## In5MgCa in No. 123
r2SCAN results
hyperbolic bandwidth: 0.00 eV
average imaginary part of the interband relative permittivity (800–2500 nm): 63